Simulation summary

crystal  method  remark  result
Ru/Ti(0001) (single adatom, 3% biaxial tensile strain)  PBEsol  -  d$_{TS}$(ad–Ti), shortest, lowest-barrier hop 2.25 Å; adatom height at the transition state of the easiest hop, relative to the clean surface's outermost atom 1.54 Å; abs(m$_s$) of the adatom from Hirshfeld partitioning, saddle point of the lowest-barrier hop 0.01 μB
a single Cl adatom on bare TiN(111), ending in Ti  rev-vdW-DF2  the program warned about an electronic state  d$_{TS}$(ad–Ti), shortest, lowest-barrier hop 2.41 Å; adatom height at the transition state of the easiest hop, relative to the clean surface's outermost atom 1.87 Å; Bader charge at the transition state of the lowest-barrier hop -0.74 e; abs(m$_s$) of the adatom from Hirshfeld partitioning, saddle point of the lowest-barrier hop 0.01 μB
isolated titanium adatom on a two-layer pseudomorphic titanium film on the (110) surface of tantalum  PBEsol  the added element's arrangement is assumed  d$_{TS}$(ad–Ti), shortest, lowest-barrier hop 2.57 Å; adatom height at the transition state of the easiest hop, relative to the clean surface's outermost atom 1.87 Å; Bader charge at the transition state of the lowest-barrier hop -0.08 e; abs(m$_s$) of the adatom from Hirshfeld partitioning, saddle point of the lowest-barrier hop 1.35 μB